Simulation summary

Q: What does PET-OMat-S (machine-learned potential) give for Sm-123 (Ba2SmCu3O7) ((001) in-plane biaxial strain of -2%)?
A: The energy relative to the unstrained cell is 9.723 meV/atom and the mean in-plane stress, positive in tension is -5.772 GPa.

Task: estimate the PET-OMat-S (machine-learned potential) result for RhNiAl2 in P4/mmm (-3.6% biaxial strain in the (001) plane).
Answer: energy relative to the unstrained cell 16.45 meV/atom and mean in-plane stress, positive in tension -5.860 GPa

Q: What does DFT (PBEsol) give for CaI2 in Pnnm (-0.8% [010] uniaxial strain)?
A: The energy relative to the unstrained cell is 0.129 meV/atom and the uniaxial stress, positive in tension is -0.129 GPa.

Task: estimate the GFN1-xTB (tight binding) result for InGaAlP3 in Imm2 ((001) in-plane biaxial strain of +1%).
Answer: energy relative to the unstrained cell 1.327 meV/atom and mean in-plane stress, positive in tension 0.905 GPa

Task: estimate the EAM (force field) result for Fe7Pt8Ni in Cmmm (-3% biaxial strain parallel to (001), zero out-of-plane strain).
Answer: energy relative to the unstrained cell 34.91 meV/atom and mean in-plane stress, positive in tension -15.33 GPa

Task: estimate the SevenNet-l3i5 (machine-learned potential) result for PbSn2Se3 in P-3m1 (-1.5% [0001] uniaxial strain).
Answer: energy relative to the unstrained cell 0.666 meV/atom and uniaxial stress, positive in tension -0.490 GPa

Q: What does rigid-ion Morse (force field) give for Ti3SiO8 in C2/m ((001) in-plane biaxial strain of +2%)?
A: The energy relative to the unstrained cell is 10.41 meV/atom and the mean in-plane stress, positive in tension is 8.239 GPa.

Q: What does DFT (PBEsol) give for wurtzite BeO ((10-10) in-plane biaxial strain of +0.8%)?
A: The energy relative to the unstrained cell is 1.183 meV/atom and the mean in-plane stress, positive in tension is 3.834 GPa.